First-principles data

compound; symmetry; system; method; remark; result
Y3GaSe2; Immm; (010) surface, 14.4 Å film; HSEsol; -; workfunction 3.45 eV
monoclinic ordered Ga2Se1.5Te1.5; Cm, #8; -; r2SCAN; -; V/N 29.1 Å³ per atom
monoclinic ZnMoF6; C2/m, #12; 2D slab, 1 layer; rVV10; -; energy of cleavage 0.29 J/m^2
triclinic ordered InP0.75Sb0.25; P1, #1; indium-site lead (site 1 of 8), 1 in 16; HSE06; doubtful: it includes the strain energy of another functional's geometry; ΔE_sub 1.44 eV
cubic Au3Cu; Pm-3m, #221; (311) slab, 7.2 Å film; WC; doubtful: it includes the strain energy of another functional's geometry; surface energy 1.63 J/m^2
BaPt4B4; I4/m; (001) surface, 7.0 Å film; r2SCAN; doubtful: the cells may differ in a second way, such as a distortion that only some of them made, so their differences needn't come from the stated change; surface energy 1.34 J/m^2
Nb2Co3Sn; -; thin film exposing the (10-10) face, about 9 Å thick (on the ordered crystal's own axes), with Ni for the outermost Co; PBEsol; -; workfunction 4.36 eV
trigonal Ta2Sn3SSe9; P3m1, #156; neutral selenium vacancy (site 2 of 9), 45-atom cell; TASK; -; density of states within about 0.4 eV of the Fermi energy 0.250 states/eV per atom
rhombohedral ordered AlAs0.5Sb0.5; R-3m, #166; antimony-site tellurium, 1 in 13; MS1; doubtful: it includes the strain energy of another functional's geometry; ΔE_sub -0.50 eV
L21 Zr2TiAl; -; (110) slab, 9.5 Å film; LDA; doubtful; workfunction 4.22 eV
tetragonal RhPt2Zn3; P4/mmm, #123; (101) slab, 11.4 Å film; LDA; doubtful: it includes the strain energy of another functional's geometry; surface energy 2.25 J/m^2
orthorhombic CoNi3Al4; Pmmm, #47; nickel-site silver (site 1 of 2), 8.33% Ag; r2SCAN; -; "length of lattice vector a 2.892 Å; lattice parameter b 4.059 Å; unit-cell edge length c 8.132 Å; average bond length at the dopant site (8 nearest neighbors) 2.588 Å; change in cell volume per atom 2.860 %"
rhombohedral RbCrC2O6; R-3, #148; carbon-site silicon, 1 in 8; HSE06; -; ΔE_sub -2.13 eV
monoclinic Mn2CoPd8; C2/m, #12; -; MACE-MPA-0 (machine-learned potential); -; V/N 15.0 Å³ per atom
hexagonal W2Cr2CN3; P-6m2, #187; -; LDA (VWN); -; density of states within about 0.4 eV of the Fermi energy 0.571 states/eV per atom
rhombohedral ordered Ta0.5Nb0.5C; R3m, #160; (11-20) slab, 7.7 Å film; HSE06; doubtful: it includes the strain energy of another functional's geometry; surface energy 3.69 J/m^2
tetragonal Na3TaS4; I-42m, #121; tantalum-site ruthenium, 1 in 5; PBEsol; -; ΔE_sub 4.35 eV
orthorhombic Ba3LaO4; Pmn21, #31; (010) slab, 7.6 Å film; r2SCAN; -; surface energy 0.26 J/m^2
ScSbSe2Te; P1; neutral Sc vacancy (next to 3 Se and 3 Te), 40-atom cell; rVV10; -; "theoretical maximum gap around the Fermi energy 0.400 eV; theoretical E_LUMO − E_HOMO 0.000 eV"
tetragonal VTaMo2O10; P4mm, #99; molybdenum-site tungsten, 1 in 4; PBEsol+DMFT; -; "maximum dynamically screened moment of a d shell in the paramagnetic state 0.757 Bohr magnetons; largest instantaneous d-shell magnetic moment 1.661 Bohr magnetons"
Magnéli phase Ti6O11; P-1, #2; oxygen-site fluorine (site 1 of 11), 1 in 22; r2SCAN; -; "length of lattice vector a 5.586 Å; lattice parameter b 7.165 Å; unit-cell edge length c 9.707 Å; average bond length at the dopant site (4 nearest neighbors) 2.210 Å; change in cell volume per atom 0.930 %"
orthorhombic Cd2GeAs4; Pnma, #62; germanium-site gallium, 1 in 4; HSE06; -; "theoretical maximum gap around the Fermi energy 0.639 eV; theoretical E_LUMO − E_HOMO 0.000 eV"
tetragonal Ca2MgPt4Sn3; P-4m2, #115; neutral tin on the calcium site, 30-atom cell, from the pure elements; r2SCAN; -; defect formation enthalpy ΔH_f 2.73 eV
tetragonal Pt8CuAg3; P-4m2, #115; -; PBEsol; -; maximum phonon frequency at Γ (simulation cell) 285.0 1/cm